Computed values

At the DFT (PBEsol) level, a neutral Au monovacancy (next to 10 Au and 2 Ca) in CaAu7 [#225] (supercell size: 32 atoms) shows a density of states N(E) averaged over approximately E_F ± 0.4 eV of 0.338 states/eV per atom. At the HSE06 hybrid DFT level, Na substituting for Ni in L12 Ni3Sn [Pm-3m] (1 in 24) shows a density of states N(E) averaged over approximately E_F ± 0.4 eV of 0.340 states/eV per atom. At the MS0 level, TaMoS3Te [#10] shows a density of states N(E) averaged over approximately E_F ± 0.4 eV of 0.441 states/eV per atom. At the HSE06 hybrid DFT level, Sn2TiTe5Se [#8] shows a density of states N(E) averaged over approximately E_F ± 0.4 eV of 0.506 states/eV per atom. At the r2SCAN meta-GGA level, neutral antisite Co on the Al sublattice (next to 6 Al, 4 Ni and 4 Ru) in Ru3CoNi2Al6 [#38] (supercell size: 24 atoms) shows a density of states N(E) averaged over approximately E_F ± 0.4 eV of 0.462 states/eV per atom, a spin polarization around the Fermi energy of -16.57 %, a net spin magnetisation per cell of 3.947 μB and a maximum atom-resolved spin moment of 2.248 μB. According to DFT (PBEsol), Cd4FeOSe4 [#82] has a density of states N(E) averaged over approximately E_F ± 0.4 eV of 0.313 states/eV per atom, a spin polarization around the Fermi energy of -93.96 % and a maximum atom-resolved spin moment of 3.201 μB. According to TM, Hf4Ti4C5 [#160] has a density of states N(E) averaged over approximately E_F ± 0.4 eV of 0.457 states/eV per atom. According to r2SCAN meta-GGA, a Zr-for-Y substitution in YPdSn [#189] (Zr doping level: 11.1%) has a density of states N(E) averaged over approximately E_F ± 0.4 eV of 0.356 states/eV per atom. At the DFT (PBEsol) level, a Ga-for-Al substitution (site 3 of 4) in Ti5Mo3Al4N4 [#156] (Ga doping level: 8.33%) shows a density of states N(E) averaged over approximately E_F ± 0.4 eV of 0.535 states/eV per atom. At the HSE06 hybrid DFT level, a Cu-for-Ga substitution in MAX-phase Mo2GaC (substitution level 1/8) shows a density of states N(E) averaged over approximately E_F ± 0.4 eV of 0.411 states/eV per atom. According to TM, La2Rh4GaAs3 [#21] has a density of states N(E) averaged over approximately E_F ± 0.4 eV of 0.652 states/eV per atom. According to DFT (PBEsol), a C-for-N substitution (site 2 of 3) in Ti2W3N5 [#187] (substitution level 1/20) has a density of states N(E) averaged over approximately E_F ± 0.4 eV of 0.291 states/eV per atom.